DFT results

Within HSE06 with spin-orbit coupling, LiMgAl3P4 (Pmn21) is found to have a HSE06 direct–fundamental gap difference including SOC of 0.07 eV and an E_g(HSE06) − E_g(HSE06+SOC) of 0.01 eV.
Within HSE06 with spin-orbit coupling, CsPaP₂ (cesium protactinium phosphide) (R3̄m, #166) is found to have a HSE06 direct–fundamental gap difference including SOC of 0.08 eV and an E_g(HSE06) − E_g(HSE06+SOC) of 0.02 eV.
Within HSE06 with spin-orbit coupling, MgGeO3 (R3c) is found to have a HSE06 direct–fundamental gap difference including SOC of 0.07 eV and an E_g(HSE06) − E_g(HSE06+SOC) of 0.00 eV.
Bi₂MgTe₄ (bismuth magnesium telluride) (C2/m, #12) was studied in HSE06 with spin-orbit coupling, where its HSE06 direct–fundamental gap difference including SOC equals 0.04 eV and its E_g(HSE06) − E_g(HSE06+SOC) equals 0.62 eV.
Within HSE06 with spin-orbit coupling, the Ba-Ag-Bi compound Ba₂AgBi (Fm3̄m, #225) is found to have a HSE06 direct–fundamental gap difference including SOC of 0.47 eV and an E_g(HSE06) − E_g(HSE06+SOC) of 0.06 eV.
Within HSE06 with spin-orbit coupling, Hg₂CdSe₃ (mercury cadmium selenide) (Cc, #9) is found to have a HSE06 direct–fundamental gap difference including SOC of 0.00 eV and an E_g(HSE06) − E_g(HSE06+SOC) of 0.12 eV.